DFT results

We ran r2SCAN meta-GGA on substitutional arsenic on the phosphorus site in strontium yttrium platinum phosphide SrYPt2P2 in #164 (1/8 substitution) and found that its length of lattice vector a is 4.133 Å, its c-axis length is 8.392 Å, its mean dopant–neighbour distance over the 3 closest atoms is 2.481 Å and its change in cell volume per atom is 0.961 %.
We ran DFT (PBEsol) on ScF3 in R-3c and found that its length of lattice vector a is 5.669 Å and its c-axis length is 13.91 Å.
We ran r2SCAN meta-GGA on As substituting for Ru in B2 RuAl in Pm-3m (1 in 16) and found that its length of lattice vector a is 2.992 Å, its mean dopant–neighbour distance over the 8 closest atoms is 2.728 Å and its change in cell volume per atom is 0.976 %.
When PtTeCl2 in P-1 is calculated with r2SCAN+rVV10, the length of lattice vector a is 3.970 Å, the unit-cell parameter b is 6.761 Å, the c-axis length is 7.713 Å, the density ρ is 6.667 g cm⁻³, the mean nearest-neighbor separation is 2.464 Å and the average distance from Te to its 4 nearest neighbors is 2.621 Å.
We ran r2SCAN meta-GGA on the Ni-Cu compound Ni4Cu5 in #139 and found that its length of lattice vector a is 7.465 Å, its c-axis length is 3.546 Å, its density ρ is 9.286 g cm⁻³, its mean nearest-neighbor separation is 2.446 Å and its minimum distance between any two atoms is 2.395 Å.
When the iron cobalt germanide Fe2Co2Ge in #166 is calculated with r2SCAN meta-GGA, the length of lattice vector a is 4.006 Å, the c-axis length is 12.56 Å, the density ρ is 8.623 g cm⁻³, the mean nearest-neighbor separation is 2.444 Å and the minimum distance between any two atoms is 2.439 Å.
When substitutional gold on the copper site in Ca-Mg-Cu compound CaMgCu in #129 (x_Au = 25%) is calculated with r2SCAN meta-GGA, the length of lattice vector a is 4.311 Å, the c-axis length is 7.529 Å, the mean dopant–neighbour distance over the 4 closest atoms is 2.797 Å and the change in cell volume per atom is 1.088 %.
We ran HSE06 hybrid DFT on Sr3Ca3As4P2 in #189 and found that its length of lattice vector a is 7.994 Å and its c-axis length is 6.040 Å.
When substitutional iodine on the sulfur site (site 7 of 8) in titanium tin sulfide TiSn3S8 in #156 (1/24 substitution) is calculated with r2SCAN+D3(BJ), the length of lattice vector a is 3.625 Å, the c-axis length is 24.03 Å, the mean dopant–neighbour distance over the 3 closest atoms is 2.992 Å and the change in cell volume per atom is 2.650 %.
We ran r2SCAN meta-GGA on the Sr-Ag-In-Ga compound SrAg2InGa in #44 and found that its length of lattice vector a is 4.500 Å, its unit-cell parameter b is 4.590 Å, its c-axis length is 11.43 Å, its density ρ is 6.864 g cm⁻³, its mean nearest-neighbor separation is 2.797 Å and its minimum distance between any two atoms is 2.565 Å.
We ran r2SCAN meta-GGA on substitutional aluminum on the germanium site (site 1 of 2) in ordered Ge0.1875Si0.8125 in #1 (1/6 substitution) and found that its length of lattice vector a is 5.493 Å, its unit-cell parameter b is 6.727 Å, its c-axis length is 10.26 Å, its mean dopant–neighbour distance over the 4 closest atoms is 2.433 Å and its change in cell volume per atom is 0.525 %.
When a thin film exposing the (110) face of cesium thallium manganese chloride Cs2TlMnCl6 (slab thickness of about 8 Å, surface indexed in the ordered cell) is calculated with DFT (PBEsol), the length of lattice vector a is 7.467 Å, the unit-cell parameter b is 10.56 Å, the mean nearest-neighbor separation is 2.637 Å and the height difference Δz between the highest and lowest atoms is 6.397 Å.
When P substituting for Se (next to 4 Ca and 2 Y) in Ca4YSe5 in I4/m (1 in 15) is calculated with r2SCAN meta-GGA, the length of lattice vector a is 9.310 Å, the c-axis length is 5.874 Å, the mean dopant–neighbour distance over the 6 closest atoms is 2.840 Å and the change in cell volume per atom is 0.121 %.
When substitutional carbon on the arsenic site (site 1 of 4) in ordered Ga0.75Al0.25As in #156 (1/16 substitution) is calculated with r2SCAN meta-GGA, the length of lattice vector a is 3.946 Å, the c-axis length is 13.04 Å, the mean dopant–neighbour distance over the 4 closest atoms is 2.060 Å and the change in cell volume per atom is -3.625 %.
We ran r2SCAN meta-GGA on substitutional niobium on the yttrium site in fergusonite yttrium orthovanadate (1/4 substitution) and found that its length of lattice vector a is 7.000 Å, its unit-cell parameter b is 11.00 Å, its c-axis length is 4.956 Å, its mean dopant–neighbour distance over the 8 closest atoms is 2.151 Å and its change in cell volume per atom is -4.215 %.
We ran r2SCAN meta-GGA on the zinc lead fluoride ZnPbF6 in #148 and found that its length of lattice vector a is 5.172 Å and its c-axis length is 14.32 Å. As measured, ZnPbF6 (R-3) has a = 5.21, c = 14.15 Å (LiSbF6 type, 298 K).
When substitutional zinc on the cadmium site (site 1 of 3) in Cd3Hg2S2Se3 in #160 (x_Zn = 16.7%) is calculated with HSE06 hybrid DFT, the length of lattice vector a is 4.249 Å, the c-axis length is 52.12 Å, the mean dopant–neighbour distance over the 4 closest atoms is 2.531 Å and the change in cell volume per atom is -2.109 %.
When the lanthanum platinum germanide LaPt2Ge in #62 is calculated with r2SCAN meta-GGA, the length of lattice vector a is 7.682 Å, the unit-cell parameter b is 6.948 Å, the c-axis length is 5.987 Å, the density ρ is 12.51 g cm⁻³, the mean nearest-neighbor separation is 2.671 Å and the minimum distance between any two atoms is 2.539 Å.
When Co6AlGe in P4/mmm is calculated with r2SCAN meta-GGA, the length of lattice vector a is 3.997 Å and the c-axis length is 5.658 Å.
We ran r2SCAN meta-GGA on substitutional silicon on the germanium site in Li2ZnGeS4 in #7 (1/8 substitution) and found that its length of lattice vector a is 6.241 Å, its unit-cell parameter b is 6.534 Å, its c-axis length is 10.01 Å, its mean dopant–neighbour distance over the 4 closest atoms is 2.137 Å and its change in cell volume per atom is -0.317 %.
When substitutional gallium on the germanium site (6-fold site) in titanite-type CaGe2O5 in #15 (1/8 substitution) is calculated with r2SCAN meta-GGA, the length of lattice vector a is 6.564 Å, the unit-cell parameter b is 8.822 Å, the c-axis length is 6.966 Å, the mean dopant–neighbour distance over the 6 closest atoms is 1.969 Å and the change in cell volume per atom is 1.226 %.
When substitutional cadmium on the gallium site in magnesium platinum gallium oxide Mg2PtGaO6 in #146 (1/4 substitution) is calculated with r2SCAN meta-GGA, the length of lattice vector a is 5.139 Å, the c-axis length is 13.70 Å, the mean dopant–neighbour distance over the 6 closest atoms is 2.184 Å and the change in cell volume per atom is 2.427 %.
When N substituting for O in ScOF in Pnma (1 in 16) is calculated with HSE06 hybrid DFT, the length of lattice vector a is 7.294 Å, the unit-cell parameter b is 3.429 Å, the c-axis length is 5.385 Å, the mean dopant–neighbour distance over the 4 closest atoms is 2.177 Å and the change in cell volume per atom is 0.658 %.
We ran r2SCAN+D3(BJ) on beryllium selenide (BeSe) in #164 and found that its length of lattice vector a is 3.633 Å and its c-axis length is 6.377 Å.